When triclinic yttrium copper oxide Y3CuO6 in No. 2 (temperature: 600) is calculated with hybrid DFT (HSE06), the lattice thermal conductivity in its best direction at 600 K by the Boltzmann equation in HSE06 is 3.89 W/(m K), the mean lattice thermal conductivity with one isotope of each element at 600 K by the Boltzmann equation in HSE06 is 3.47 W/(m K), the share of the heat-carrying phonons' scattering that is by four-phonon collisions at 600 K by the Boltzmann equation in HSE06 is 14.4 %, the free path beyond which half of the heat is carried at 600 K by the Boltzmann equation in HSE06 is 16.9 nm, the lattice thermal conductivity along a at 600 K by the Boltzmann equation in HSE06 is 3.57 W/(m K) and the lattice thermal conductivity along b at 600 K by the Boltzmann equation in HSE06 is 3.77 W/(m K).
We ran hybrid DFT (HSE06) on spinel Cr2MgO4 (temperature: 600) (remark: without scattering by spins) and found that its lattice thermal conductivity in its best direction at 600 K by the Boltzmann equation in HSE06 is 24.56 W/(m K), its mean lattice thermal conductivity with one isotope of each element at 600 K by the Boltzmann equation in HSE06 is 24.89 W/(m K), its lattice thermal conductivity along a at 600 K by the Boltzmann equation in HSE06 is 24.56 W/(m K), its lattice thermal conductivity along b at 600 K by the Boltzmann equation in HSE06 is 24.56 W/(m K) and its lattice thermal conductivity along c at 600 K by the Boltzmann equation in HSE06 is 24.56 W/(m K).
We ran hybrid DFT (HSE06) on MgV2O4 in I41/a (temperature: 600) (remark: without scattering by spins) and found that its lattice thermal conductivity in its best direction at 600 K by the Boltzmann equation in HSE06 is 13.77 W/(m K), its mean lattice thermal conductivity with one isotope of each element at 600 K by the Boltzmann equation in HSE06 is 13.76 W/(m K), its lattice thermal conductivity along a at 600 K by the Boltzmann equation in HSE06 is 13.77 W/(m K), its lattice thermal conductivity along b at 600 K by the Boltzmann equation in HSE06 is 13.77 W/(m K) and its lattice thermal conductivity along c at 600 K by the Boltzmann equation in HSE06 is 13.64 W/(m K).
We ran hybrid DFT (HSE06) on wakefieldite (VYO4) (temperature: 600) and found that its lattice thermal conductivity in its best direction at 600 K by the Boltzmann equation in HSE06 is 5.81 W/(m K), its mean lattice thermal conductivity with one isotope of each element at 600 K by the Boltzmann equation in HSE06 is 4.55 W/(m K), its share of the heat-carrying phonons' scattering that is by four-phonon collisions at 600 K by the Boltzmann equation in HSE06 is 13.7 %, its free path beyond which half of the heat is carried at 600 K by the Boltzmann equation in HSE06 is 9.2 nm, its lattice thermal conductivity along a at 600 K by the Boltzmann equation in HSE06 is 3.92 W/(m K) and its lattice thermal conductivity along b at 600 K by the Boltzmann equation in HSE06 is 3.92 W/(m K).